PET-OMAD-S (machine-learned potential) run on tetragonal ordered GeS0.2Te0.8 (I4/mmm) finished: K0 = 53 GPa
HSE06 run on monoclinic Na2LiBi3S6 (P2/m) (remark: doubtful: the step to a band edge, which was taken from another method's bands, may not hold here) finished: calculated Eg = 0.00 eV
PBEsol run on monoclinic BaNi2GeAs (C2/m), -1% uniaxial strain along [010] finished: electronic DOS in a window of about ±0.2 eV centered on the Fermi energy = 0.652 states/eV per atom, energy relative to the unstrained structure = 0.748 meV atom⁻¹, σ_uniaxial (tensile > 0) = -1.105 GPa
PET-OMAD-S (machine-learned potential) run on rock-salt LaTe (Fm-3m) finished: E_form = -1.42 eV per atom [experiment: formation enthalpy = -279.2 kJ/mol (298 K, Knudsen effusion mass spectrometry)]
vdW-DF-cx run on monoclinic Hf3ZrC2N2 (Pm), -0.5% uniaxial strain along [001] finished: calculated Eg = 0.00 eV
r2SCAN run on cubic Cs3AlF6, +0.5% uniaxial strain along [110] (remark: doubtful: differences from other cells or methods may come from unequal k-meshes, smearings or other settings) finished: static k value = 9.4
HSE06@PBE run on trigonal Sn2Pt2S7Se (P3m1), -0.75% biaxial strain in the (0001) plane (remark: doubtful: the step to a band edge, which was taken from another method's bands, may not hold here) finished: calculated Eg = 1.17 eV
GLLB-SC run on orthorhombic AlBN2 (Pmmn) finished: calculated direct band gap = 5.911 eV
PBE run on orthorhombic ZrNiGe2 (Pmn21), +0.5% biaxial strain in the (001) plane finished: largest Ni–ligand distance in the first coordination shell = 2.501 Å, lattice strain Δd/d0 of the (001) planes = -0.410 %
PBEsol run on GaN (P63/mmc), at 10 GPa finished: lattice parameter a = 3.277 Å, unit cell dimension c = 4.544 Å, density = 6.579 g/cm3, average nearest-neighbor distance = 1.892 Å, shortest distance between gallium and a neighbouring atom = 1.892 Å [experiment: GaN (hexagonal, P63mc) at ambient pressure: density = 6.1 g/cm³ (293 K)]
revPBE run on trigonal AuGaSe2 (P3m1), on the lattice of AuInSe2 finished: electronic DOS in a window of about ±0.2 eV centered on the Fermi energy = 0.234 states/eV per atom
PBEsol run on fluorite-type LuH2, -0.5% biaxial strain in the (111) plane finished: lowest optical phonon frequency at Γ (imaginary shown as negative) = 1002 cm^-1
PBE run on Mg2AlNbO6 (R3), R3 order with 77% unlike pairs finished: density = 4.224 g/cm3, average nearest-neighbor distance = 1.946 Å, lattice parameter a = 5.114 Å, unit cell dimension c = 27.54 Å
MACE-MPA-0 (machine-learned potential) run on orthorhombic NbWSi4 (Cmmm) finished: volume = 13.9 Å³/atom
vdW-DF run on L12 Fe3Al finished: lowest optical phonon frequency at Γ (imaginary shown as negative) = 214.4 cm^-1
PBEsol run on monoclinic Mn2IrPd (C2/m), +2% biaxial strain in the (001) plane finished: magnetic moment per atom = 0.00 μB/atom
PET-OMAD-S+D3(BJ) (machine-learned potential) run on In2SeS (R3m) finished: volume = 25.9 Å³/atom
LDA run on tetragonal Sn3CGe2 (I-4m2) finished: lowest optical phonon frequency at Γ (imaginary shown as negative) = 46.60 cm^-1
r2SCAN run on monoclinic Cu2CdSnO4 (C2/m), +0.75% biaxial strain in the (001) plane finished: largest Sn–ligand distance in the first coordination shell = 2.131 Å, lattice strain Δd/d0 of the (001) planes = -0.804 %
r2SCAN run on Cd4Hg2SSe5 (P3m1), -0.5% uniaxial strain along [0001] finished: energy relative to the unstrained structure = 0.162 meV atom⁻¹, σ_uniaxial (tensile > 0) = -0.295 GPa
LDA run on hexagonal GeZn2O3 (P63mc) finished: electron effective mass m* = 0.28 mₑ
PBE run on hexagonal GaP (P63/mmc) finished: K0 = 85 GPa [experiment: GaP (F-43m): bulk modulus = 89.3 GPa]
PBEsol run on rhombohedral Zr2FePt3 (R-3m), +3.6% shear strain between [0001] and [1-100] finished: magnetic moment per atom = 0.30 μB/atom
r2SCAN run on HfSe2, two-dimensional crystal, +2.4% uniaxial strain in its plane, at right angles to a shortest lattice vector finished: energy relative to the unstrained structure = 4.931 meV atom⁻¹, uniaxial membrane stress (negative in compression) = 1.687 N/m
r2SCAN run on monoclinic Y2Sc3AlN6 (C2/m), at 15 GPa finished: volume = 11.2 Å³/atom
PBE run on orthorhombic ZrWO5 (Pmm2), at 20 GPa finished: largest Zr–ligand distance in the first coordination shell = 2.134 Å, volume strain εV = -14.88 %
PBE run on monoclinic LuInGaAlO6 (Cm), -1.2% uniaxial strain along [010] finished: lattice parameter a = 12.12 Å, lattice parameter b = 3.223 Å, unit cell dimension c = 6.063 Å, density = 6.807 g/cm3, average nearest-neighbor distance = 1.941 Å, distance from lutetium to the closest atom in its first coordination shell = 2.199 Å
PET-MAD-S 1.6 (machine-learned potential) run on monoclinic Ga4Al2N5Sb (Pm) finished: Voigt–Reuss–Hill shear modulus = 76.49 GPa, aggregate Young's modulus Y (VRH) = 192.6 GPa
PBE+D3(BJ) run on monoclinic ZrPtS4 (P2/m) finished: E_form = -0.97 eV per atom
HSE06@PBE run on orthorhombic TlPbCl2Br (Pmma), at 1.5 GPa finished: calculated Eg = 2.49 eV
PBE run on rhombohedral CdZrO3 (R3c), -3% uniaxial strain along [1-100] finished: electron effective mass m* = 0.42 mₑ
r2SCAN run on cubic Sr2ZrTiO6 (Fm-3m) (remark: doubtful: it includes the strain energy of another functional's geometry) finished: E_form = -3.54 eV per atom